DFT results

the gas-phase reaction V(OMe)4 → VH(OMe)3 + HCHO | r²SCAN-D4//PBE0-D3(BJ) (remark: not checked against measurements; the saddle lies below the separated products) | one-step activation enthalpy at 298 K: 223.4 kJ mol⁻¹